Q: What does r²SCAN give for Sc2Rh in Fddd?
A: The magnetisation is 0.063 T and the spin polarisation at Fermi level is -7 %.

Q: What does r²SCAN give for hexagonal Ca₂YMg₆ in P6/mmm, #191?
A: The mean Bader charge (Ca) is 1.20 e and the mean Bader charge (Y) is 1.08 e.

Task: estimate the r²SCAN+U+rVV10 result for monoclinic CsTl₂MnBr₆ in P2₁/c, #14.
Answer: field gradient Vzz (Mn) -1.53 ×10²¹ V/m², field gradient's asymmetry (Mn) 0.37, quadrupole coupling size (Mn) 12.2 MHz and highest NQR line (Mn) 3.57 MHz

Q: What does r²SCAN+rVV10 give for tetragonal La₅BiTe₄ in I4/mmm, #139?
A: The unscreened plasma energy of free electrons is 4.28 eV, the least unscreened plasma energy over polarisations is 3.98 eV, the lowest plasmon is 10.53 eV, the sunlight absorbed by an opaque piece is 58 %, the daylight through a 10 nm film is 63 % and the width of hyperbolic range is 0.00 eV.

Q: What does r²SCAN give for tetragonal TbMgSn in I4/mmm, #139?
A: The field gradient Vzz (Mg) is 0.46 ×10²¹ V/m², the field gradient's asymmetry (Mg) is 0.38, the quadrupole coupling size (Mg) is 2.22 MHz, the highest NQR line (Mg) is 0.649 MHz, the field gradient Vzz (Sn) is 6.62 ×10²¹ V/m² and the field gradient's asymmetry (Sn) is 0.00.

Task: estimate the r²SCAN+SOC result for C14H10CdN2O5 in P2/c.
Answer: valence spin splitting 0.00 meV, valence spin splitting coefficient α 0.00 eV Å, conduction spin splitting 0.00 meV and conduction spin splitting coefficient α 0.00 eV Å

Q: What does r²SCAN+rVV10 give for triclinic C₆H₁₂N₂O₂S in P1̄, #2?
A: The bulk modulus is 14 GPa.

Q: What does r²SCAN give for MoCoNi2 in Cmcm?
A: The elastic constant (C11) is 381 GPa, the elastic constant (C12) is 141 GPa, the elastic constant (C13) is 137 GPa, the elastic constant (C22) is 372 GPa, the elastic constant (C23) is 171 GPa and the elastic constant (C33) is 434 GPa.

Q: What does r²SCAN+SOC give for trigonal RbYVBr₆ in P3̄1c, #163?
A: The orbital moments (spins along c, V) is -0.008 μB and the orbital moments (spins along [1 −1 0], V) is -0.008 μB.

Task: estimate the r²SCAN+rVV10 result for orthorhombic CsCuAm₂S₄ in Cmcm, #63.
Answer: sizes of spin moments (with spin-orbit coupling, Cu) 0.14 μB, sizes of spin moments (with spin-orbit coupling, Am) 5.71 μB and net spin moment (with spin-orbit coupling) 11.70 μB per formula unit

Q: What does r²SCAN+U give for monoclinic Li₄CoSnO₆ in C2, #5?
A: The distance to the next valence band of its spin is 0.04 eV.

Task: estimate the r²SCAN result for orthorhombic CaPt₂Al₅ in Immm, #71.
Answer: width of hyperbolic range 0.00 eV and mean interband ε2 from 800 to 2500 nm 34